Simulation summary

At the r²SCAN level, V<sub>3</sub>WMo<sub>3</sub> (P2<sub>1</sub>/m, No. 11) shows a unscreened plasma energy of free electrons of 5.82 eV, a least unscreened plasma energy over polarisations of 5.53 eV, a lowest plasmon of 11.07 eV, a plasmonic quality −ε1/ε2 at 633 nm of 0.10, a sunlight absorbed by an opaque piece of 34 % and a daylight through a 10 nm film of 15 %.

At the r²SCAN level, Nb<sub>3</sub>TeS (P2<sub>1</sub>/m, No. 11) shows a unscreened plasma energy of free electrons of 2.45 eV, a least unscreened plasma energy over polarisations of 1.76 eV, a lowest plasmon of 20.39 eV, a sunlight absorbed by an opaque piece of 48 %, a daylight through a 10 nm film of 22 % and a width of hyperbolic range of 0.00 eV.